compound & space group & method & mass density [g/cm^3] & E_compound − E_competing phases [meV/atom] & cohesive energy per atom [eV per atom] & density of states at the Fermi energy [per eV per atom] \\
\hline
Ir1 Se5 W1 & P1 & r2SCAN+rVV10 & 8.36 & 39 & 4.63 & 0.26 \\